First-principles data

crystal	space group	system	method	remark	result
low-density amorphous InGaZnO4 (4.75 g/cm³)	-	O atom (bonded to 2 In, 1 Ga and 1 Zn; 3.80 Å from the defect) at an O vacancy holding one H (charge +1; as H on metal; the missing O was bonded to 2 In and 1 Ga; nearest metals Ga at 1.9 Å, In at 2.4 Å, In at 2.9 Å, Zn at 3.3 Å and Zn at 4.0 Å)	HSE06 on r2SCAN geometries	such values missed their lab check; a learned potential made the glass	¹⁷O quadrupole coupling constant (C_Q) -3.13 MHz
the reaction AlBr3* → AlBr2* + Br* on W(110)	-	-	harmonic transition-state theory on optB88-vdW//rev-vdW-DF2	the same calculation in rev-vdW-DF2 missed its lab check on barriers; a bond is so stretched that an adsorbate may be little more than its pieces	log10 kb (s⁻¹ per site, unit coverages) at 300 °C 6.6
monoclinic HfO2	P21/c	Re on Hf's site, net spin 3 μB at charge 0 and 2 μB at charge -1	r2SCAN + one-dimensional multiphonon theory with HSE06 coupling	such values missed their lab check badly, and real capture can be far faster	electron capture cross section by direct multiphonon emission at 300 K for the defect in charge state 0 5.4e-15 cm²
Re on W's site in free-standing monolayer WSSe (Janus 2H)	-	-	r2SCAN+rVV10	such values missed their lab check	E(+/0) - E_VBM 1.17 eV; E_CBM - E(+/0) 0.68 eV; (+1/0) transition level referenced to vacuum -4.49 eV; E(0/-) - E_VBM 1.97 eV; E_CBM - E(0/-) -0.12 eV; (0/-1) transition level referenced to vacuum -3.70 eV
short-circuited ZrN(111)/wz-GaN(0001)/ZrN(111) heterostructure with each electrode terminated by its Zr plane	-	8 cation planes thick, rock-salt ZrN strained to fit the film, abrupt single-domain model, at the interface that the polarization points toward	r2SCAN+rVV10	not checked against measurements; the film reconstructed here	distance along the interface normal from the film's last cations to the 1st electrode layer 2.53 Å; interface-plane rumpling on the electrode side 0.00 Å; Q_Bader/A of the electrode's nearer half 8.92 e/nm²; mean QTAIM charge of the outermost N atoms in the film -1.74 e; maximum height of the film's N atoms above its outermost cation plane 0.99 Å
zinc-blende GeSi	F-43m, cubic	Fe on the Ge site	DD-RSH-CAM	less sure for a partly filled d or f shell; a charge may not be stable; this method missed its lab check	E(-/2-) - E_VBM 0.96 eV; E_CBM - E(-/2-) 0.05 eV
β-Si3N4 (10-10) surface with NH2 and NH densities of 4.5 and 4.5 nm⁻², respectively	-	reaction N-H* + SiMe3(NMe2) → N-SiMe3* + HNMe2 (first ligand exchange), 1.32 nm² simulation cell	ωB97M-V//r2SCAN+rVV10 with a CCSD(T) cluster correction	not checked against measurements	pre-reaction adsorption energy, negative when bound -0.79 eV; reaction energy ΔE, separated reactants → separated products -0.13 eV; reaction energy to the adsorbed product state, referenced to the separated reactants, before desorption -0.61 eV; energy required to desorb the gaseous product 0.48 eV
Cl_i in a-In-Ga-Zn-O (In:Ga:Zn = 2:3:1)	-	position occupied in the -1 charge state by chloride, with In–Cl bond distances of 2.47 and 2.67 Å, εF at the CBM, Cl chemical potential taken from ½Cl2	HSE06 (relaxed in HSE06)	a learned potential made the glass; not checked against measurements; one site in one model	energy of formation for charge state -1 -0.47 eV
a-SiCN:H with 39 at.% H (modeled as Si36N22C28H54)	-	one CO2 molecule, at one supercell's bottleneck, with a closest C–H contact of 2.02 Å and its centre 1.9 Å from the nearest atom of the empty host	transition-state theory on r2SCAN+rVV10	not checked against measurements; the glass is a bond-switching model; may hold only below about 10^4 Pa; for the intact gas, which may also react with the glass; uncertain by an order of magnitude or more; a real film may be far more permeable	decadic logarithm of the gas permeability coefficient in mol·m⁻¹·s⁻¹·Pa⁻¹ for that cell at infinite dilution and 25 °C -18.5
MoO(CH3)Cl3_ads on molybdenum (111)	-	-	rev-vdW-DF2	this method missed its lab check; some starts fell apart, so it may be short-lived	energy of formation from Mo(s), CH4(g), HCl(g), H2O(g) and H2(g) -6.10 eV
the aqueous cleavage of the Nb-N bond of NbO(OH)2-NHNbO(OH)2 (a cluster model of the oxidised surface of a nitride of Nb) by water	-	3 further explicit waters, in pure water, hydrolysis	PBE0-D3(BJ)/SMD//B3LYP-D4	this method missed its lab check; the change with temperature is unreliable; the metal has fewer neighbors than in many solids, so may react far more easily than its film; the metal may hold too few waters; ωB97M-V's barriers on metals are below measured ones; forms with a further bridge, which can be much lower, were left out	log10 k (Eyring, per bond, k in s⁻¹, 80 °C, pure water) 8.9; log10 k (Eyring, per bond, k in s⁻¹, 160 °C, pure water) 9.8
V single atom on pristine GaS monolayer, free-standing	-	-	rev-vdW-DF2 on r2SCAN+rVV10 geometries	the same calculation in r2SCAN+rVV10 missed its lab check	E_ads at the most favorable site, referenced to the isolated atom, positive for binding 2.49 eV; ΔETS for atom permeation, referenced to the gas-phase atom -1.10 eV